{"formula": "(Zn, Sn) co-doped layered hexagonal AlN with 4.17% Zn and 4.17% Sn on the cation sites, layers held flat", "case": "stress-free, one quasi-random Al44Zn2Sn2N48 cell", "xc": "r2SCAN+rVV10", "Bader charge of Al (average) [e]": 2.53, "Bader charge of Zn (average) [e]": 1.16, "Bader charge of Sn (average) [e]": 2.20, "Bader charge of N (average) [e]": -2.46}
{"formula": "layered hexagonal (held flat) AlN with Ca on 2.08% of the cation sites and O on 2.08% of the anion sites", "case": "stress-free, one quasi-random Al47CaN47O cell", "xc": "r2SCAN+rVV10", "Bader charge of Al (average) [e]": 2.53, "Bader charge of Ca (average) [e]": 1.40, "Bader charge of N (average) [e]": -2.52, "Bader charge of O (average) [e]": -1.74}
{"formula": "zinc blende AlN with Sr on 8.33% of the cation sites and Zr on 8.33% of the cation sites", "case": "stress-free, one quasi-random Al40Sr4Zr4N48 cell", "xc": "r2SCAN+rVV10", "Bader charge of Al (average) [e]": 2.48, "Bader charge of Zr (average) [e]": 2.27, "Bader charge of Sr (average) [e]": 1.41, "Bader charge of N (average) [e]": -2.38}
{"formula": "(Mg, Zr) co-doped layered hexagonal AlN with 16.7% Mg and 16.7% Zr on the cation sites, layers held flat", "case": "clamped to the wurtzite phase's (0001) plane at -3% biaxial strain, one quasi-random Al32Mg8Zr8N48 cell", "xc": "r2SCAN+rVV10", "Bader charge of Al (average) [e]": 2.51, "Bader charge of Mg (average) [e]": 1.69, "Bader charge of Zr (average) [e]": 2.28, "Bader charge of N (average) [e]": -2.34}
{"formula": "zinc blende AlN with Nd on 4.17% of the cation sites", "case": "stress-free, one quasi-random Al46Nd2N48 cell", "xc": "r2SCAN+rVV10", "Bader charge of Al (average) [e]": 2.49, "Bader charge of Nd (average) [e]": 1.82, "Bader charge of N (average) [e]": -2.46}
{"formula": "monoclinic (P21/c) HfO₂ where Al occupies 3.12% of the cation sites and H occupies 1.56% of the anion sites", "case": "stress-free, one quasi-random Hf31AlO63H cell", "xc": "r2SCAN+rVV10", "Bader charge of Al (average) [e]": 2.58, "Bader charge of Hf (average) [e]": 2.72, "Bader charge of O (average) [e]": -1.37, "Bader charge of H (average) [e]": -0.63}
{"formula": "zinc blende Al₀.₆₇Sc₀.₃₃N co-doped with 8.33% Ca and 8.33% Si on the cation sites", "case": "stress-free, one quasi-random Al24Sc16Si4Ca4N48 cell", "xc": "r2SCAN+rVV10", "Bader charge of Al (average) [e]": 2.48, "Bader charge of Sc (average) [e]": 1.85, "Bader charge of Ca (average) [e]": 1.42, "Bader charge of Si (average) [e]": 3.11, "Bader charge of N (average) [e]": -2.23}